Simulation summary

Crystal & Space group & Theory & Result \\
\hline
AgIrCa$_{2}$N & No. 123 & r2SCAN & field gradient Vzz (Ca) -3.66 ×10²¹ V/m²; field gradient's asymmetry (Ca) 0.63; quadrupole coupling size (Ca) 3.61 MHz; highest NQR line (Ca) 0.742 MHz; field gradient Vzz (Ag) -3.54 ×10²¹ V/m²; field gradient's asymmetry (Ag) 0.00 \\
Al$_{2}$CaBa$_{2}$Sb$_{4}$ & No. 12 & r2SCAN+rVV10 shifted to the HSE06 gap & refractive index at long wavelengths 3.46; electronic permittivity 12.0; refractive index at 589 nm 3.70; birefringence at long wavelengths 0.221; birefringence at 589 nm 0.461; onset of direct absorption at 1 per μm 0.56 eV \\
phenakite-type BeLi$_{2}$F$_{4}$ & - & r2SCAN + SOC & valence spin splitting 0.00 meV; valence spin splitting coefficient α 0.00 eV Å; conduction spin splitting 0.00 meV; conduction spin splitting coefficient α 0.00 eV Å \\
Al$_{3}$Pt$_{12}$Fe & No. 123 & r2SCAN & mean Bader basin volume (Fe) 9.5 Å³; mean Bader basin volume (Pt) 17.5 Å³; mean Bader basin volume (Al) 5.1 Å³ \\
Na$_{3}$Gd$_{2}$B$_{3}$O$_{9}$ & No. 38 & r2SCAN shifted to the HSE06 gap & refractive index at 589 nm (along a) 1.75; refractive index at 589 nm (along b) 1.76; refractive index at 589 nm (along c) 1.74 \\
Pt$_{3}$Sr$_{2}$O$_{8}$ & No. 12 & r2SCAN & nearest neighbours (Pt–O) 2.00 Å; nearest neighbours (Sr–O) 2.39 Å \\
CsNbO(P2O7) & P21/c & r2SCAN & nearest neighbours (P–O) 1.48 Å; nearest neighbours (Nb–O) 1.72 Å; nearest neighbours (Cs–O) 3.10 Å \\
Cu2NiTi3S8 & R-3m & r2SCAN & electrons per atom (filled shells, Cu 3d) 9.6; band centre from the Fermi level (filled shells, Cu 3d) -2.35 eV; electrons per atom (filled shells, Ni 3d) 8.5; band centre from the Fermi level (filled shells, Ni 3d) -2.51 eV; electrons per atom (filled shells, Ti 3d) 2.6; band centre from the Fermi level (filled shells, Ti 3d) -3.32 eV \\
GaMnNa$_{2}$F$_{8}$ & No. 65 & r2SCAN+U & volume 13 Å³ per atom \\
CuTlK$_{2}$Br$_{4}$ & No. 63 & r2SCAN+rVV10 & volume 32 Å³ per atom \\
NpBiSrO$_{6}$ & No. 163 & r2SCAN shifted to the HSE06 gap + SOC & refractive index at 589 nm (across c) 2.40; refractive index at 589 nm (along c) 2.04 \\
ScCaAs & No. 129 & r2SCAN & field gradient Vzz (Ca) -2.27 ×10²¹ V/m²; field gradient's asymmetry (Ca) 0.27; quadrupole coupling size (Ca) 2.24 MHz; highest NQR line (Ca) 0.477 MHz; field gradient Vzz (Sc) 1.38 ×10²¹ V/m²; field gradient's asymmetry (Sc) 0.19 \\